When substitutional copper on the yttrium site in YAG (Al5O12Y3) is calculated with r2SCAN meta-GGA (remark: this charge state isn't settled), the distance between Cu and its nearest neighbor O in the -1 charge state is 1.94 Å, the Δr(Cu) from the lattice site, q = -1 is 0.78 Å, the distance between Cu and its nearest neighbor O in the -2 charge state is 2.08 Å and the Δr(Cu) from the lattice site, q = -2 is 0.54 Å.

When substitutional copper on the niobium site in ferroelectric LiNbO3 is calculated with HSE06 hybrid DFT, the distance between Cu and its nearest neighbor O in the -3 charge state is 1.97 Å, the Δr(Cu) from the lattice site, q = -3 is 0.07 Å, the distance between Cu and its nearest neighbor O in the -4 charge state is 2.05 Å and the Δr(Cu) from the lattice site, q = -4 is 0.06 Å.